DFT results

Within PET-OMat-S (machine-learned potential), La4ZnNi3O10 (space group P-1) is found to have a compression modulus of 121 GPa.